When the reaction O-SiI3* + H2O → O-SiI2(OH)* + HI (co-reactant's ligand exchange; following O-H* + SiI4 → O-SiI3* + HI; the grafted Si is bonded to one O of the surface) on α-cristobalite SiO2(101) slab with 4.9 single Si–OH groups per square nanometer of surface (periodic cell with a 1.63 nm² cross section) is calculated with transition-state theory on r²SCAN+rVV10 (remark: this method missed its lab check on barriers), the base-10 logarithm of the forward reaction rate (s⁻¹ per vacant site) for the gaseous reactant at 1 Torr and 100 °C is 0.3, the base-10 logarithm of the forward reaction rate (s⁻¹ per vacant site) for the gaseous reactant at 1 Torr and 200 °C is 0.4, the base-10 logarithm of the forward reaction rate (s⁻¹ per vacant site) for the gaseous reactant at 1 Torr and 300 °C is 0.4, the base-10 logarithm of the forward reaction rate (s⁻¹ per vacant site) for the gaseous reactant at 1 Torr and 400 °C is 0.5, the log10 of the first-order rate constant in s⁻¹ for barrier crossing from the adsorbed state at 100 °C is 1.7 and the log10 of the first-order rate constant in s⁻¹ for barrier crossing from the adsorbed state at 200 °C is 3.7. We ran transition-state theory on HSE06-D3(BJ)//r²SCAN+rVV10 with a ωB97M-V cluster correction on the etch step (*Ge)GeH2Cl + H(g) → *Ge• + GeH3Cl(g) (H• breaking the last Ge-Ge back bond) on Ge(111) with a full layer of H, one on each top Ge atom (lateral cell area of 1.25 nm²) (remark: r2SCAN+rVV10 missed its lab check on barriers; semilocal DFT tends to lower or remove radicals' barriers) and found that its log10 of the rate per vacant site in s⁻¹ for barrier crossing from the gas phase, 1 Torr and 25 °C is -0.4, its log10 of the rate per vacant site in s⁻¹ for barrier crossing from the gas phase, 1 Torr and 250 °C is 2.0 and its log10 of the rate per vacant site in s⁻¹ for barrier crossing from the gas phase, 1 Torr and 600 °C is 3.3. We ran transition-state theory on rev-vdW-DF2//r²SCAN+rVV10 on the reaction InCH3(g) + H* → InH(CH3)* (insertion in a surface bond) at a surface N atom on hydrogen-covered AlN(000-1) (three in four outer atoms covered by H, A = 1.00 nm²) (remark: not checked against measurements) and found that its base-10 logarithm of the forward reaction rate (s⁻¹ per vacant site) for the gaseous reactant at 1 Torr and 1100 °C is 1.3, its base-10 logarithm of the forward reaction rate (s⁻¹ per vacant site) for the gaseous reactant at 1 Torr and 1350 °C is 1.6, its base-10 logarithm of the forward reaction rate (s⁻¹ per vacant site) for the gaseous reactant at 1 Torr and 1600 °C is 1.9, its log10 of the first-order rate constant in s⁻¹ for barrier crossing from the adsorbed state at 1100 °C is 8.3, its log10 of the first-order rate constant in s⁻¹ for barrier crossing from the adsorbed state at 1350 °C is 9.1 and its log10 of the first-order rate constant in s⁻¹ for barrier crossing from the adsorbed state at 1600 °C is 9.7. We ran transition-state theory on RPBE//r²SCAN+rVV10 on the reaction N-Zr(C5H5)(NH2)(NMe2)* + NH3 → N-Zr(C5H5)(NH2)2* + HNMe2 (co-reactant's ligand exchange; following N-H* + ZrCp(NMe2)3 → N-Zr(C5H5)(NMe2)2* + HNMe2 and then N-Zr(C5H5)(NMe2)2* + NH3 → N-Zr(C5H5)(NH2)(NMe2)* + HNMe2; the grafted Zr is bonded to one NH of the surface) on (0001) surface of β-Si3N4 covered with NH2 (6.0 nm⁻²) and NH (6.0 nm⁻²) (periodic cell with a 1.50 nm² cross section) (remark: r2SCAN+rVV10 missed its lab check on barriers) and found that its base-10 logarithm of the forward reaction rate (s⁻¹ per vacant site) for the gaseous reactant at 1 Torr and 100 °C is -15.0, its base-10 logarithm of the forward reaction rate (s⁻¹ per vacant site) for the gaseous reactant at 1 Torr and 200 °C is -11.3, its base-10 logarithm of the forward reaction rate (s⁻¹ per vacant site) for the gaseous reactant at 1 Torr and 300 °C is -8.8 and its base-10 logarithm of the forward reaction rate (s⁻¹ per vacant site) for the gaseous reactant at 1 Torr and 400 °C is -7.1. We ran transition-state theory on r²SCAN+rVV10 on the ligand transfer F* + SiCl3(CH3) → Cl* + SiFCl2(CH3), which hands Cl to a top Hf atom (originally bonded to 5 F and 1 O) on amorphous HfO2 with 6.7 F per nm² (1.19 nm² cell) (remark: this method missed its lab check on barriers; one patch of a glass that a learned potential made; the barrier may be largely the molecule's release from another site; the surface is metastable, as it has a lower form) and found that its log10 of the rate per vacant site in s⁻¹ for barrier crossing from the gas phase, 1 Torr and 150 °C is -1.7, its log10 of the rate per vacant site in s⁻¹ for barrier crossing from the gas phase, 1 Torr and 250 °C is -1.4, its log10 of the rate per vacant site in s⁻¹ for barrier crossing from the gas phase, 1 Torr and 350 °C is -1.1, its log10 of the first-order rate constant in s⁻¹ for reaction of the adsorbed reactant at 150 °C is 1.7, its log10 of the first-order rate constant in s⁻¹ for reaction of the adsorbed reactant at 250 °C is 3.6 and its log10 of the first-order rate constant in s⁻¹ for reaction of the adsorbed reactant at 350 °C is 4.9. When the reaction H(g) + CH3* → CH4(g) (abstraction by a radical) at a surface C atom at a step's edge on 4H-SiC(0001) with single-bilayer steps and hydrogen passivation everywhere but the reaction site (H on an adjacent C, 2.62 nm² surface cell) is calculated with transition-state theory on RPBE//r²SCAN+rVV10 (remark: r2SCAN+rVV10 missed its lab check on barriers), the log₁₀ of the rate of crossing the barrier from the gas, per free site, in s⁻¹, at p = 1 Torr and T = 1100 °C is 1.9, the log₁₀ of the rate of crossing the barrier from the gas, per free site, in s⁻¹, at p = 1 Torr and T = 1350 °C is 2.4 and the log₁₀ of the rate of crossing the barrier from the gas, per free site, in s⁻¹, at p = 1 Torr and T = 1600 °C is 2.9. When the etch step (*O)2(*SiCl)SiCl + Cl2(g) → (*O)2SiCl2 + *SiCl2 (Cl2 breaking the Si-Si dimer bond; O inserted in two of its back bonds) on Cl-Si(100) surface (2×1, 1 Cl on each dimer atom) (periodic slab with a lateral area of 1.18 nm²) is calculated with transition-state theory on HSE06-D3(BJ)//r²SCAN+rVV10 with a ωB97M-V cluster correction (remark: r2SCAN+rVV10 missed its lab check on barriers; a lower path may exist), the base-10 logarithm of the reaction rate in s⁻¹ per unoccupied site, starting from the gaseous reactant at 1 Torr and 25 °C is -15.9, the base-10 logarithm of the reaction rate in s⁻¹ per unoccupied site, starting from the gaseous reactant at 1 Torr and 250 °C is -8.1, the base-10 logarithm of the reaction rate in s⁻¹ per unoccupied site, starting from the gaseous reactant at 1 Torr and 600 °C is -3.7, the base-10 logarithm of the first-order rate constant in s⁻¹ for reaction of the adsorbed reactant at 25 °C is -9.0 and the base-10 logarithm of the first-order rate constant in s⁻¹ for reaction of the adsorbed reactant at 250 °C is -0.3. When the reaction AsH3(g) + Cl* → AsH2* + HCl(g) (exchange with a surface group; the molecule's H atom bonds to the surface group's Cl atom, and the rest of the molecule stays on the surface) at a surface Ga atom at the trench's edge on otherwise clean GaAs(001)-β2(2×4) (a neighbouring As bears H, 2.55 nm² cell) is calculated with transition-state theory on RPBE//r²SCAN+rVV10 (remark: not checked against measurements), the log₁₀ of the rate of crossing the barrier from the gas, per free site, in s⁻¹, at p = 1 Torr and T = 400 °C is -8.4, the log₁₀ of the rate of crossing the barrier from the gas, per free site, in s⁻¹, at p = 1 Torr and T = 550 °C is -6.2 and the log₁₀ of the rate of crossing the barrier from the gas, per free site, in s⁻¹, at p = 1 Torr and T = 700 °C is -4.7. We ran transition-state theory on r²SCAN+rVV10 on the ligand transfer F* + SiCl4 → Cl* + SiFCl3, which hands Cl to a top In atom (originally bonded to 6 F; already with 1 Cl in place of as many F) on InF3(01-12) slab (lateral cell area of 1.17 nm²) (remark: this method missed its lab check on barriers; a lower path may exist) and found that its log10 of the rate per vacant site in s⁻¹ for barrier crossing from the gas phase, 1 Torr and 150 °C is -1.4, its log10 of the rate per vacant site in s⁻¹ for barrier crossing from the gas phase, 1 Torr and 250 °C is -0.8, its log10 of the rate per vacant site in s⁻¹ for barrier crossing from the gas phase, 1 Torr and 350 °C is -0.5, its log10 of the first-order rate constant in s⁻¹ for reaction of the adsorbed reactant at 150 °C is 4.5, its log10 of the first-order rate constant in s⁻¹ for reaction of the adsorbed reactant at 250 °C is 6.0 and its log10 of the first-order rate constant in s⁻¹ for reaction of the adsorbed reactant at 350 °C is 7.0. When the etch step NF3(g) → 3 F (each on 1 Ga) + N (on 1 N), which frees N2, with the surface's Ga-N formed, and Ga-N and Ga-N parted (NF3 breaking its N-F bond) on GaN(10-10) (clean surface) (periodic slab with a lateral area of 0.99 nm²) is calculated with transition-state theory on rev-vdW-DF2//r²SCAN+rVV10 (remark: not checked against measurements), the base-10 logarithm of the reaction rate in s⁻¹ per unoccupied site, starting from the gaseous reactant at 1 Torr and 250 °C is 4.3 and the base-10 logarithm of the reaction rate in s⁻¹ per unoccupied site, starting from the gaseous reactant at 1 Torr and 600 °C is 3.8. We ran transition-state theory on rev-vdW-DF2//r²SCAN+rVV10 on the etch step CH3Cl(g) → CH3 (on 1 As) + Cl (on 1 In) (CH3Cl breaking its C-Cl bond) on InAs(110) (clean surface) (periodic slab with a lateral area of 1.57 nm²) (remark: not checked against measurements) and found that its base-10 logarithm of the reaction rate in s⁻¹ per unoccupied site, starting from the gaseous reactant at 1 Torr and 25 °C is 0.4, its base-10 logarithm of the reaction rate in s⁻¹ per unoccupied site, starting from the gaseous reactant at 1 Torr and 250 °C is 1.1, its base-10 logarithm of the reaction rate in s⁻¹ per unoccupied site, starting from the gaseous reactant at 1 Torr and 600 °C is 1.8, its base-10 logarithm of the first-order rate constant in s⁻¹ for reaction of the adsorbed reactant at 25 °C is 3.1, its base-10 logarithm of the first-order rate constant in s⁻¹ for reaction of the adsorbed reactant at 250 °C is 6.8 and its base-10 logarithm of the first-order rate constant in s⁻¹ for reaction of the adsorbed reactant at 600 °C is 8.8. When the ligand transfer F* + BCl3 → Cl* + BFCl2, which hands Cl to a top Hf atom (originally bonded to 6 F) on amorphous HfOF2 (1.39 nm² cell) is calculated with transition-state theory on RPBE//r²SCAN+rVV10 (remark: r2SCAN+rVV10 missed its lab check on barriers; a lower path may exist; one site of one small amorphous model; the barrier may be largely the molecule's release from another site), the log10 of the rate per vacant site in s⁻¹ for barrier crossing from the gas phase, 1 Torr and 150 °C is -7.2, the log10 of the rate per vacant site in s⁻¹ for barrier crossing from the gas phase, 1 Torr and 250 °C is -5.6 and the log10 of the rate per vacant site in s⁻¹ for barrier crossing from the gas phase, 1 Torr and 350 °C is -4.5. We ran transition-state theory on ωB97M-V//r²SCAN+rVV10 with a CCSD(T) cluster correction on the reaction O-H* + Si2Cl6 → O-Si(SiCl3)Cl2* + HCl (first ligand exchange; SiCl3 = trichlorosilyl) on Si0.5Ge0.5 (100) with each dimer carrying OH on its Si atom and H on its Ge atom, alternating from one side of the row to the other (1.22 nm² slab cell) (remark: r2SCAN+rVV10 missed its lab check on barriers; one random arrangement of the alloy) and found that its log₁₀ of the rate of crossing the barrier from the gas, per free site, in s⁻¹, at p = 1 Torr and T = 100 °C is -1.6, its log₁₀ of the rate of crossing the barrier from the gas, per free site, in s⁻¹, at p = 1 Torr and T = 200 °C is -1.4, its log₁₀ of the rate of crossing the barrier from the gas, per free site, in s⁻¹, at p = 1 Torr and T = 300 °C is -1.3, its log₁₀ of the rate of crossing the barrier from the gas, per free site, in s⁻¹, at p = 1 Torr and T = 400 °C is -1.2, its log₁₀ of the first-order rate constant for reaction from the adsorbed state, in s⁻¹, at 100 °C is 3.5 and its log₁₀ of the first-order rate constant for reaction from the adsorbed state, in s⁻¹, at 200 °C is 5.2.